Simulation summary

Q: What does PBEsol on r²SCAN+rVV10 geometries give for a free-standing (100) film of 6 cation layers cut from antipolar orthorhombic (Pbca) HfO2 (indexed on a 10.0 × 5.2 × 5.0 Å cell, bare) (remark: not checked against measurements; it may have no barrier to the lower form; only metastable)?
A: The E_surf (mean of both faces) is 1.95 J/m², the energy above the bulk monoclinic (P21/c) polymorph is 575.3 meV per cation and the magnitude of the vacuum-level step across the film is 0.00 eV.